We ran transition-state theory on HSE06-D3(BJ)//r²SCAN+rVV10 with a CCSD(T) cluster correction on the reaction O-SiMe2(OMe)* + H2O → O-SiMe2(OH)* + MeOH (co-reactant's ligand exchange; following O-H* + SiMe2(OMe)2 → O-SiMe2(OMe)* + MeOH; the grafted Si is bonded to one O of the surface) on α-cristobalite SiO2(101) with a single-silanol surface concentration of 4.9 × 10¹⁴ cm⁻² (1.63 nm² cell) (remark: r2SCAN+rVV10 missed its lab check on barriers; a higher saddle may lie on the way) and found that its log10 of the rate of crossing the barrier in s⁻¹ (from the gas at 1 Torr, per free site, 100 °C) is -9.0, its log10 of the rate of crossing the barrier in s⁻¹ (from the gas at 1 Torr, per free site, 200 °C) is -6.9, its log10 of the rate of crossing the barrier in s⁻¹ (from the gas at 1 Torr, per free site, 300 °C) is -5.5, its log10 of the rate of crossing the barrier in s⁻¹ (from the gas at 1 Torr, per free site, 400 °C) is -4.6, its log10 of the rate constant of crossing the barrier in s⁻¹ (from the adsorbed state, 100 °C) is -7.6 and its log10 of the rate constant of crossing the barrier in s⁻¹ (from the adsorbed state, 200 °C) is -3.6.
We ran transition-state theory on r²SCAN+rVV10 on the etch step Cl2(g) → Cl (on the site's neighbour Si) + Cl (on the site's own Si), with the surface's Si-Si parted (the first reaction of Cl2 near the Si-Si back bond of (*Si)(*SiH)2SiH) on Si(110) surface with each topmost Si atom bonded to one H atom (1.25 nm² cell) (remark: this method missed its lab check on barriers; another bond may react more easily) and found that its log10 of the rate of crossing the barrier in s⁻¹ (from the gas at 1 Torr, per free site, 25 °C) is -4.3, its log10 of the rate of crossing the barrier in s⁻¹ (from the gas at 1 Torr, per free site, 250 °C) is -1.2, its log10 of the rate of crossing the barrier in s⁻¹ (from the gas at 1 Torr, per free site, 600 °C) is 0.6, its log10 of the rate constant of crossing the barrier in s⁻¹ (from the adsorbed state, 25 °C) is 2.1 and its log10 of the rate constant of crossing the barrier in s⁻¹ (from the adsorbed state, 250 °C) is 6.5.
We ran transition-state theory on HSE06-D3(BJ)//r²SCAN+rVV10 on the etch step (*Ge)SiHCl2 + H2O(g) → *GeH + SiHCl2(OH)(g) (H2O breaking the last Si-Ge back bond) on Ge(111) surface with each topmost Ge atom bonded to one H atom (1.25 nm² cell) (remark: r2SCAN+rVV10 missed its lab check on barriers) and found that its log10 of the rate of crossing the barrier in s⁻¹ (from the gas at 1 Torr, per free site, 25 °C) is -18.7, its log10 of the rate of crossing the barrier in s⁻¹ (from the gas at 1 Torr, per free site, 250 °C) is -9.8, its log10 of the rate of crossing the barrier in s⁻¹ (from the gas at 1 Torr, per free site, 600 °C) is -5.0, its log10 of the rate constant of crossing the barrier in s⁻¹ (from the adsorbed state, 25 °C) is -12.6 and its log10 of the rate constant of crossing the barrier in s⁻¹ (from the adsorbed state, 250 °C) is -2.8.
We ran transition-state theory on HSE06-D3(BJ)//r²SCAN+rVV10 with a ωB97M-V cluster correction on the etch step (*N)2(*NH)Si(OH) + HCl(g) → (*N)2(*NH)SiCl + H2O(g) (HCl replacing OH) on β-Si3N4(0001) with 6.0 × 10¹⁴ NH2/cm² and 6.0 × 10¹⁴ NH/cm² (1.50 nm² cell) (remark: r2SCAN+rVV10 missed its lab check on barriers; a higher saddle may lie on the way) and found that its log10 of the rate of crossing the barrier in s⁻¹ (from the gas at 1 Torr, per free site, 250 °C) is -12.9 and its log10 of the rate of crossing the barrier in s⁻¹ (from the gas at 1 Torr, per free site, 600 °C) is -6.5.